Calculated properties

transition-state theory on HSE06-D3(BJ)//r2SCAN+rVV10 with a ωB97M-V cluster correction predicts that the etch step (*O)3SiF + Cl(g) → (*O)2SiClF + *O• (Cl• breaking the Si-O back bond, from the Si side) on amorphous SiO2 (4.1 F nm⁻²) (one Si at the site coordinated before the step to F at 1.56 Å and O at 1.61, 1.62 and 1.63 Å, 1.45 nm² simulation cell) (remark: r2SCAN+rVV10 missed its lab check on barriers; one patch of a glass that a learned potential made; one site of one small amorphous model; semilocal DFT tends to lower or remove radicals' barriers; the surface is metastable, as it has a lower form; without the halogen atom's spin-orbit coupling) has a log10 of the gas-surface reaction rate per open site in s⁻¹ at 1 Torr and 25 °C, gas phase as the initial state of -15.1, a log10 of the gas-surface reaction rate per open site in s⁻¹ at 1 Torr and 250 °C, gas phase as the initial state of -7.0 and a log10 of the gas-surface reaction rate per open site in s⁻¹ at 1 Torr and 600 °C, gas phase as the initial state of -2.6.
transition-state theory on r2SCAN+rVV10 gives the reaction SiCl4(g) + H* → SiCl3* + HCl(g) (exchange with a surface group; the two bonds swap partners) at a surface Si atom on Si(001) surface with a 2×1 surface unit cell and H termination (2.36 nm² simulation cell) (remark: not checked against measurements; another reaction may be faster) a common logarithm of the barrier-crossing frequency per free site, in s⁻¹, from the gas at 1 Torr and 400 °C of -10.8, a common logarithm of the barrier-crossing frequency per free site, in s⁻¹, from the gas at 1 Torr and 600 °C of -7.7, a common logarithm of the barrier-crossing frequency per free site, in s⁻¹, from the gas at 1 Torr and 800 °C of -5.7, a common logarithm of the barrier-crossing frequency per free site, in s⁻¹, from the gas at 1 Torr and 1000 °C of -4.3, a log10 of the rate constant in s⁻¹ from the adsorbed state at 400 °C of -1.8 and a log10 of the rate constant in s⁻¹ from the adsorbed state at 600 °C of 1.6.